DFT results

HSE06, with r2SCAN's spin-orbit correction gives rhombohedral InGeTe$_3$ (No. 148) (light: 638, lifetime: 1, gap: HSE06, bands: semilocal) a calculated absorber band gap in the cell of 0.99 eV.
HSE06, with r2SCAN's spin-orbit correction and a shift set by hand predicts that orthorhombic Cd$_2$OS (No. 33) (light: lamp, lifetime: 1, gap: HSE06, bands: semilocal, shift: 0.43) (remark: with an input set by hand) has a calculated absorber band gap in the cell of 2.06 eV.
Experimentally, GaInO3 (β-Ga2O3 type, C2/m) has a band gap of 3.3 eV (approximate). HSE06, with r2SCAN's spin-orbit correction predicts that GaInO$_3$ II has a calculated absorber band gap in the cell of 3.34 eV.
HSE06, with r2SCAN's spin-orbit correction predicts that MgHg2Se3 (Cmc21) (light: lamp, lifetime: 1, gap: HSE06, bands: semilocal) has a calculated absorber band gap in the cell of 1.00 eV.